First-principles data

## In2SbAs (P-4m2), under biaxial strain of +1% in the (001) plane
GGA-PBE results
lattice parameter a: 4.584 Å
unit cell dimension c: 6.335 Å
ρ: 5.317 g/cm³
⟨d_NN⟩: 2.758 Å
shortest bond length from Sb to its first coordination sphere: 2.847 Å
maximum distance from Sb to its first-shell neighbors: 2.847 Å